crystal, symmetry, functional, B_0 [GPa]
Sn2BiTe (tin bismuth telluride), "R-3m, #166", PBEsol, 51
LiNbO3-type LiO3U, -, r2SCAN, 93
AlTa3N4 (aluminum tantalum nitride), "P63/mmc, #194", r2SCAN, 341
Sc7GaN7, P4/mmm, r2SCAN, 171
Bi30PbS8Se40Tc, "P1, #1", r2SCAN+rVV10, 29
anti-ThCr2Si2-type BiLa2O2, -, r2SCAN+rVV10, 67
Ca2Nb2O7, Fd-3m, r2SCAN, 155
TiV5C6, C2/m, r2SCAN, 311
B12CaMo4Sn3Ti4, "P-3m1, #164", PBEsol, 131
CSc3Se2, "P-3m1, #164", r2SCAN, 105
NbMo2O3 (niobium molybdenum oxide), "P4/mmm, #123", PBEsol, 290
Cd5ZnO6 (cadmium zinc oxide), "C2/m, #12", r2SCAN, 152